Calculated properties

At the r2SCAN level, Rh5MgP (space group No. 123) (lattice parameters set to MgPt5P values) shows a computed energy gap of 0.00 eV.
At the r2SCAN+D3(BJ) level, VMoS4 (space group C2/m) shows a V/N of 17.2 Å³ per atom.
At the r2SCAN level, Pd3Pb4 (space group R-3m) shows a density of states N(E) averaged over approximately E_F ± 0.2 eV of 0.413 states/eV per atom.
At the HSE06 level, SnRu4Nb3 (space group No. 166) shows a ΔH_f of -0.38 eV atom⁻¹.
At the r2SCAN level, Hf3Sn3C4Ge2 (space group No. 25) shows a density of states N(E) averaged over approximately E_F ± 0.4 eV of 0.257 states/eV per atom.
At the r2SCAN level, BaCuZn2 (space group Cmcm) shows a density of states N(E) averaged over approximately E_F ± 0.2 eV of 0.458 states/eV per atom.
According to r2SCANh, Hg4CdSeTe4 (space group No. 44) (-3% (001) biaxial strain, out-of-plane dimension fixed) has a computed energy gap of 0.26 eV.
According to MACE-MPA-0 (machine-learned potential), Ni2Pt2Co3Pd3 (space group No. 99) has an arithmetic mean of the Voigt and Reuss shear moduli of 85.49 GPa, a Young's modulus (Voigt–Reuss–Hill average) of 223.7 GPa, a second-order elastic constant C11 of 327.3 GPa, a second-order elastic constant C12 of 95.32 GPa, a second-order elastic constant C13 of 161.5 GPa and a second-order elastic constant C33 of 257.8 GPa.
At the PBEsol level, WNb2Si3C6 (space group No. 156) (-1% axial strain in the [1-100] direction) shows a V/N of 11.8 Å³ per atom.
At the HSE06 level, HfCaNa2Te4 (space group No. 10) ((010) in-plane biaxial strain of -1%) shows a computed energy gap of 0.95 eV.
At the HSE06+D3 level, GaInCl6 (space group No. 5) shows a photon energy at which the absorption coefficient reaches 10 μm⁻¹ of 5.640 eV, a reflectance at 589 nm of 8.441 %, a refractive index at 589 nm of 1.819, an extinction coefficient at 589 nm of 0.000, a refractive index at 193 nm of 2.091 and an extinction coefficient at 193 nm of 0.516.
According to LDA, RuTi2 (space group No. 164) has a net spin moment of 0.23 Bohr magnetons per atom.